Computed values

Q: What does DFT (r2SCAN) give for the (001) CsNiAs surface (Pnma, no. 62)?
A: The work function is 2.06 eV.

Task: estimate the DFT (r2SCAN) result for the (111) Ca₂Ir₂Si surface (C2/c, no. 15).
Answer: work function 2.62 eV

Q: What does DFT (r2SCAN) give for the (101̄0) Ba₂NiSi₃ surface (P6̄2m, no. 189) (without spin polarization)?
A: The work function is 2.22 eV.

Q: What does DFT (r2SCAN) give for the (110) pyrite-type palladium diarsenide surface?
A: The work function is 4.77 eV.

As measured, ZrB2 (P6/mmm) has a work function of 3.6 eV (thermionic emission).
Task: estimate the r2SCAN+rVV10 result for the (112̄0) AlB2-type zirconium boride surface.
Answer: work function 4.10 eV

Task: estimate the DFT (r2SCAN) result for the (301) PdPtGe surface (Pnma, no. 62).
Answer: work function 4.88 eV

Task: estimate the r2SCAN+rVV10 result for the (101̄0) Ba₃ScPo₂Se₃ surface (P6₃/mcm, no. 193).
Answer: work function 2.17 eV

Q: What does r2SCAN+rVV10 give for the (101) surface of tetragonal Mo5Si3 (I4/mcm)?
A: The work function is 4.52 eV.

Task: estimate the DFT (r2SCAN) result for the (001) Ba₄Pd₁₁Cd₂ surface (C2/m, no. 12).
Answer: work function 1.77 eV

Q: What does DFT (r2SCAN) give for the (111) cubic Laves phase LaRh₂ surface?
A: The work function is 2.69 eV.

Task: estimate the DFT (r2SCAN) result for the (0001) Pb₉Te₁₀ surface (R3̄m, no. 166).
Answer: work function 5.69 eV

Task: estimate the DFT-PBE result for the (100) Sc₂Co surface (I4/mcm, no. 140) (without spin polarization).
Answer: work function 2.61 eV

Experiment gives USi2 (phase not stated) a work function of 3 eV (thermionic emission).
Task: estimate the DFT-PBE result for the (112̄0) beta-uranium disilicide surface.
Answer: work function 3.80 eV

Q: What does DFT (r2SCAN) give for the (0001) Pb₂BiTe₄ surface (R3̄m, no. 166)?
A: The work function is 5.63 eV.

Task: estimate the r2SCAN+rVV10 result for the (110) perovskite-type LaRh₃B surface.
Answer: work function 3.43 eV

Task: estimate the DFT-PBE result for the (010) La₃Ru surface (Pnma, no. 62).
Answer: work function 2.54 eV

Task: estimate the DFT (r2SCAN) result for the (001) surface of Ta2Pd (P4/nmm).
Answer: work function 4.38 eV

Q: What does r2SCAN+rVV10 give for the (110) surface of Y3SnC (Pm-3m)?
A: The work function is 2.72 eV.

Task: estimate the r2SCAN+rVV10 result for the (100) B1 yttrium monotelluride surface.
Answer: work function 3.25 eV

Task: estimate the DFT (r2SCAN) result for the (111) LiYPd₂ surface (Fm3̄m, no. 225).
Answer: work function 3.47 eV

Task: estimate the DFT (r2SCAN) result for the (001) BaTh₃Au₂ surface (P4/mmm, no. 123).
Answer: work function 2.02 eV

Q: What does DFT (r2SCAN) give for the (100) BaNiN surface (Pbcm, no. 57)?
A: The work function is 2.45 eV.

Task: estimate the DFT-PBE result for the (110) ThSi2-type barium digermanide surface.
Answer: work function 3.15 eV

Q: What does DFT-PBE give for the (101̄0) CsTaSe₃ surface (P6₃/mmc, no. 194)?
A: The work function is 4.16 eV.

Q: What does DFT (r2SCAN) give for the (11-20) surface of Ca2IrBe (P-3m1)?
A: The work function is 3.11 eV.

Task: estimate the r2SCAN+rVV10 result for the (0001) Pt₂In₃ surface (P3̄m1, no. 164).
Answer: work function 4.19 eV

Task: estimate the DFT (r2SCAN) result for the (110) Ca₂SmMg₄Ge₄ surface (Immm, no. 71).
Answer: work function 2.22 eV

Q: What does DFT (r2SCAN) give for the (202̄1) HfTi₂ surface (P6/mmm, no. 191)?
A: The work function is 3.30 eV.

Task: estimate the r2SCAN+rVV10 result for the (110) surface of MoNi4 (I4/m) (no spin).
Answer: work function 4.63 eV

Task: estimate the DFT (r2SCAN) result for the (110) B2 YAg surface.
Answer: work function 3.35 eV

Q: What does DFT-PBE give for the (110) IrBe surface (Pm3̄m, no. 221)?
A: The work function is 5.15 eV.

Q: What does DFT (r2SCAN) give for the (131) CaNiSi₂ surface (Cmcm, no. 63) (without spin polarization)?
A: The work function is 3.86 eV.